First-principles data

compound & symmetry & case & method & remark & result \\
\hline
Pd$_{3}$Zr & Pm$\bar{3}$m & neutral Pd vacancy (V$_{\mathrm{Pd}}$), Pd-rich limit, 32-atom supercell & r2SCAN & - & E$_{form}$ 2.3 eV \\
ordered Zr$_{0.5}$Ti$_{0.5}$TaSi$_{4}$ & Amm2 & neutral Ta vacancy (V$_{\mathrm{Ta}}$), 36-atom cell, chemical potentials of the pure elements & r2SCAN+SOC & doubtful: it includes the strain energy of another functional's geometry & E$_{form}$ 1.0 eV \\
distrontium stannate & Cmce & - & SevenNet-l3i5 (machine-learned potential) & - & average volume per atom 15 A^3/atom \\
SeTe$_{2}$Y$_{3}$(001) & I4/mmm & 9.1 Å slab & r2SCAN & - & DOS within ~0.2 eV of E$_{F}$ 0.382 states/eV per atom \\
AgHg2GaSe4 & I-42m & - & PBEsol & - & average volume per atom 27 A^3/atom \\
Cl$_{6}$Cu$_{2}$Sn & R3 & two-dimensional (2D) nanosheet, thickness of 4 layers & r2SCAN+D3(BJ) & doubtful & VBM depth below vacuum 5.9 eV \\
HLaO & F$\bar{4}$3m & neutral O vacancy (V$_{\mathrm{O}}$), calculated in a cell of 24 atoms & r2SCAN & - & average outward breathing displacement of the defect's nearest neighbours 0.087 Å; maximum displacement of a host atom from its unrelaxed position 0.087 Å \\
In2GaPSb2 & P3m1 & (11-20) surface, 6.5 Å film & WC & - & electron affinity (EA) 4.4 eV \\
Sn3PS4F3 & R3 & neutral Sn-on-S antisite (site 2 of 2), 33-atom cell & r2SCAN & - & calculated widest band gap in the vicinity of the Fermi level 0.964 eV; calculated occupied-unoccupied gap 0.964 eV \\
Ni5AgIn9 & P31m & Cd substituting for In (next to 1 Ag, 6 In and 4 Ni), 5.56% Cd & WC & - & DOS within ~0.4 eV of E$_{F}$ 0.335 states/eV per atom \\
RuTi$_{3}$Zn$_{2}$(110) & P4/mmm & 10.9 Å slab & MACE-MPA-0 (machine-learned potential) & - & surface energy σ 1.8 J/m2 \\
delta3-molybdenum mononitride & - & Mn at the Mo position (Mn$_{\mathrm{Mo}}$) (site 1 of 2), 1 of 16 replaced & r2SCAN+rVV10 & - & DOS within ~0.4 eV of E$_{F}$ 0.381 states/eV per atom \\
Mn5Co & P-62m & (10-10) surface, 14.7 Å film & PBEsol & - & avg. NN distance r$_{NN}$ 2.353 Å; slab thickness d between the centres of the outermost atoms 13.21 Å; minimum distance between any two atoms 2.290 Å \\
Cs$_{4}$O$_{4}$Ru(100) & I4/m & 17.0 Å slab & PBEsol & not the ground state & VBM depth below vacuum 1.4 eV \\
IrPd2Te6 & P-31m & (10-10) surface, 18.5 Å film & r2SCAN+SOC & doubtful: it includes the strain energy of another functional's geometry & surface energy σ 0.6 J/m2 \\
radium telluride & - & thin (110)-oriented layer, thickness of about 13 Å, with substitution of the outermost Ra by Cd & PBEsol & - & DOS within ~0.2 eV of E$_{F}$ 0.649 states/eV per atom \\
In$_{5}$PdSc & P4/mmm & Hf at the Sc position (Hf$_{\mathrm{Sc}}$), 1 of 4 replaced & r2SCAN & - & substitutional energy 1.2 eV \\
As$_{3}$Ga$_{5}$InN$_{3}$ & P3m1 & C at the N position (C$_{\mathrm{N}}$) (site 1 of 3), 1 of 12 replaced & LDA & doubtful: it includes the strain energy of another functional's geometry & substitutional energy 2.0 eV \\
tin ditelluride(10$\bar{1}$1) & P$\bar{3}$m1 & 9.3 Å slab & PET-OMat-S (machine-learned potential) & - & surface energy σ 0.3 J/m2 \\
AgFeO$_{8}$S$_{2}$ & C2/m & neutral O self-interstitial (O$_{\mathrm{i}}$), 36-atom cell, chemical potentials of the pure elements & PBEsol & not the ground state & E$_{form}$ 1.8 eV \\
F$_{6}$Fr$_{2}$GaRb & Fm$\bar{3}$m & Al at the Ga position (Al$_{\mathrm{Ga}}$), 1 of 4 replaced & HISS & - & calculated widest band gap in the vicinity of the Fermi level 8.868 eV; calculated occupied-unoccupied gap 8.868 eV \\
AgRh3Pt5 & Fmm2 & - & HSE06 & - & DOS within ~0.4 eV of E$_{F}$ 1.053 states/eV per atom \\
CsNaTe(100) & P4/nmm & 10.5 Å slab & LDA & - & VBM depth below vacuum 3.8 eV \\
Mg8PdAu2 & Immm & - & r2SCAN & - & cell parameter a 4.476 Å; unit cell dimension b 7.460 Å; c 12.56 Å; mass per unit volume 5.504 g cm⁻³; avg. NN distance r$_{NN}$ 2.825 Å; minimum distance between any two atoms 2.803 Å \\
I$_{6}$MgPb$_{2}$ & C2/m & two-dimensional (2D) nanosheet, thickness of 3 layers & HISS+SOC & - & VBM depth below vacuum 6.7 eV \\
stannite Cu2CdSnSe4 & I-42m & Ta substituting for Sn, 1 in 4 & LDA & doubtful: it includes the strain energy of another functional's geometry & substitutional energy 0.4 eV \\
P$_{4}$RuSi$_{4}$ & P1 & Sn at the Si position (Sn$_{\mathrm{Si}}$) (site 2 of 4), 1 of 16 replaced & r2SCAN & - & cell parameter a 4.968 Å; unit cell dimension b 5.697 Å; c 6.207 Å; average bond length at the dopant site (4 nearest neighbors) 2.504 Å; volume change per atom 1.798 % \\
Au$_{2}$Ca$_{3}$Zn$_{9}$ & C2/m & neutral Zn vacancy (V$_{\mathrm{Zn}}$) (9-fold site), 28-atom cell, chemical potentials of the pure elements & HSE06 & doubtful: it includes the strain energy of another functional's geometry & E$_{form}$ 0.7 eV \\
La$_{2}$P$_{4}$Rh$_{3}$Zn & P$\bar{4}$m2 & - & optB88-vdW & - & DOS within ~0.4 eV of E$_{F}$ 0.386 states/eV per atom \\
Ca$_{2}$MoO$_{6}$Sc & C2/m & N at the O position (N$_{\mathrm{O}}$) (4-fold site), 16.7% N doping & r2SCAN & - & total spin magnetic moment of the cell 0.000 μ_B; maximum local spin moment 0.000 μ_B \\
Mg$_{6}$Pd$_{2}$Zn & P$\bar{3}$m1 & - & PBEsol & - & formation energy -0.3 eV/atom \\
ordered HfSn$_{0.5}$Ge$_{0.5}$O$_{4}$ & I$\bar{4}$m2 & - & HSE06 & - & mass per unit volume 7.688 g cm⁻³; avg. NN distance r$_{NN}$ 1.877 Å; cell parameter a 6.700 Å; c 6.507 Å; mean separation ⟨d⟩ between germanium and its 4 closest neighbors 1.750 Å; mean separation ⟨d⟩ between tin and its 4 closest neighbors 1.912 Å \\